r2SCAN meta-GGA run on TiNi3 in P63/mmc finished: crystallographic density Dx = 8.16 g cm⁻³, atomisation energy per atom = 5.11 eV atom⁻¹, D(EF) = 0.275 per eV per atom
r2SCAN+rVV10 run on Cs2PtBi2 in Cmcm finished: crystallographic density Dx = 7.35 g cm⁻³, energy above the convex hull of competing phases = -22 meV/atom, atomisation energy per atom = 3.04 eV atom⁻¹
r2SCAN+U run on TlPdCrF6 in F-43m finished: crystallographic density Dx = 5.74 g cm⁻³, energy above the convex hull of competing phases = 46 meV/atom
r2SCAN meta-GGA run on BaIn2Te4 in Cccm finished: crystallographic density Dx = 5.33 g cm⁻³, energy above the convex hull of competing phases = -56 meV/atom, atomisation energy per atom = 3.26 eV atom⁻¹
DFT (PBE) run on LuNi2Ge2 in I4/mmm finished: crystallographic density Dx = 9.16 g cm⁻³, energy above the convex hull of competing phases = -30 meV/atom, atomisation energy per atom = 4.85 eV atom⁻¹, D(EF) = 0.64 per eV per atom
HSE06 hybrid DFT run on Ba4Fe3HfO12 in Cm finished: crystallographic density Dx = 6.94 g cm⁻³
r2SCAN+rVV10 run on Cs2PdSe4 in Cmcm finished: crystallographic density Dx = 5.19 g cm⁻³, atomisation energy per atom = 3.24 eV atom⁻¹
r2SCAN meta-GGA run on SiO2N in R-3 finished: crystallographic density Dx = 1.87 g cm⁻³, energy above the convex hull of competing phases = 11 meV/atom, atomisation energy per atom = 6.04 eV atom⁻¹